First-principles data

DFT-HSE06 predicts that a pair made of Ga-site B and Ga-site In in wurtzite GaN (charge +1, spin 1/2, about C1 symmetry, nucleus: Ga with 4 N at 1.93 to 1.95 Å, 1.93 Å from the atom with the most spin, the lower in isotropic coupling's size of 2 such) (remark: the isotropic part lacks core polarization) has an isotropic hf interaction constant a of ⁶⁹Ga of -98.5 MHz and an axial hyperfine coupling constant b of ⁶⁹Ga (with A∥ = a + 2b) of -0.63 MHz.
DFT-HSE06 predicts that a pair made of Ga-site Be and Ga-site Li in β-Ga2O3 (C2/m) (charge 0, spin 1/2, on the Ga site with 4 O at a mean 1.84 Å and the Ga site with 4 O at a mean 1.84 Å, about C1 symmetry, nucleus: Ga with 6 O at 1.94 to 2.09 Å, 3.23 Å from the atom with the most spin) (remark: the isotropic part lacks core polarization) has an isotropic hf interaction constant a of ⁶⁹Ga of -19.4 MHz and an axial hyperfine coupling constant b of ⁶⁹Ga (with A∥ = a + 2b) of 0.39 MHz.